Compound; Case; Theory; Electron affinity [eV]
SnS₂; two-dimensional structure, +4.5% in-plane biaxial strain; DFT-PBEsol; 5.44